r2SCAN predicts that Zr3NiIr2GaAl2 in Amm2 has an ε2^inter(0.5 eV) of 51, an ε2^inter(0.75 eV) of 24, an ε2^inter(1 eV) of 25, an ε2^inter(1.25 eV) of 28, an ε2^inter(1.5 eV) of 36 and an ε2^inter(2 eV) of 24.

r2SCAN predicts that CaY4Al5 in P4/mmm has a mean atoms-in-molecules (AIM) charge on Ca of 1.25 e, a mean atoms-in-molecules (AIM) charge on Y of 1.35 e and a mean atoms-in-molecules (AIM) charge on Al of -1.33 e.

r2SCAN predicts that YRhBi in P-62m has a bulk modulus of 105 GPa.

Measurements on YMnO3 (hexagonal, P63cm) find a saturation moment per atom of 0.04 μB (in a saturating field, average per Mn over oxygen-deficient strained film on Al2O3 with coexisting ferromagnetic and antiferromagnetic regions, SQUID magnetometry). r2SCAN+U predicts that orthorhombic YMnO3 in Pnma has a net magnetization of 0.80 μB per atom.

r2SCAN predicts that KAgGeF6 in P312 has a density-of-states mass of conduction electrons of 0.65 m_0, an effective DOS Nc (T = 300 K) of 1.3e+19 per cm³, an energy of the next conduction band above the lowest one of 3.70 eV, a hole eff. mass of 44 m_0, a DOS effective mass m*_DOS (holes) of 35 m_0 and an effective density of states in the valence band at 300 K of 5.2e+21 per cm³.

r2SCAN predicts that Zr3MnN in Cmcm has a shear modulus of elasticity of 76.3 GPa, an elastic modulus (E) of 189 GPa, a Poisson ratio of 0.24, a density of 6.58 g/cm³, a modulus of hydrostatic compression of 119 GPa and a universal elastic anisotropy index of 0.12.

r2SCAN predicts that NiPt4Al in Cmmm has a m(Ni) of 0.92 μB.

r2SCAN predicts that La2Y2Au3 in I213 has an ε2^inter(3 eV) of 4.8 and an ε2^inter(5 eV) of 7.5.